Calculations on an interstitial W atom (W(i)) in cubic GaAs (charge +1, spin 1/2, about C3v symmetry, nucleus: As with 4 Ga at 2.37 to 2.46 Å, 5.11 Å from the atom with the most spin) with r²SCAN on HSE06 geometries yield an eQV_zz/h at the ⁷⁵As nucleus of 44.4 MHz and a N↑ − N↓ in the atom's Voronoi cell of 0.034 electrons.